Computed values

According to r2SCAN, B<sub>Si</sub>-C<sub>O</sub> in quartz (SiO<sub>2</sub>) in P3<sub>2</sub>21, #154 (charge +1, atom: C with 1 O at 1.28 Å, 1 B at 1.59 Å and 1 Si at 1.98 Å, part of the defect) has a Bader charge of C (ground state) of -0.18 e.